Computed values

According to HSE06, a Sb atom occupying an Y lattice site in cubic Y2O3 (charge +1, spin 1/2, on the Y site with 6 O at a mean 2.28 Å, about C3 symmetry, nucleus: Y with 6 O at 2.24 to 2.36 Å, 3.52 Å from the atom with the most spin, mean of 3 alike) (remark: this charge is never the stable one; the isotropic part lacks core polarization) has an isotropic HFCC of ⁸⁹Y of -1.29 MHz and a ⁸⁹Y dipolar hyperfine coupling constant T (A∥ = A_iso + 2T) of 0.10 MHz.
According to r2SCAN on HSE06 geometries, an Y atom occupying a Ti lattice site paired with a F atom occupying an O lattice site in anatase (TiO2) (charge +1, spin 1/2, about C2v symmetry, nucleus: Y with 5 O at 2.14 to 2.33 Å and 1 F at 2.22 Å, part of the defect, 2.33 Å from the atom with the most spin) (remark: a lower, rearranged state exists; the isotropic part lacks core polarization) has an isotropic HFCC of ⁸⁹Y of 5.30 MHz and a ⁸⁹Y dipolar hyperfine coupling constant T (A∥ = A_iso + 2T) of -0.45 MHz.
According to r2SCAN on HSE06 geometries, an Y atom occupying a Hf lattice site paired with a N atom occupying an O lattice site in ordered Hf0.5Zr0.5O2 (space group Pc, No. 7) (polar orthorhombic phase, Hf and Zr in alternate (001) planes, charge +3, spin 1/2, on the O site with 2 Hf and 1 Zr at a mean 2.11 Å, about C1 symmetry, nucleus: Y with 7 O at 2.09 to 2.77 Å and 1 N at 2.34 Å, part of the defect, 2.34 Å from the atom with the most spin) (remark: the isotropic part lacks core polarization) has an isotropic HFCC of ⁸⁹Y of -4.00 MHz and a ⁸⁹Y dipolar hyperfine coupling constant T (A∥ = A_iso + 2T) of -3.32 MHz.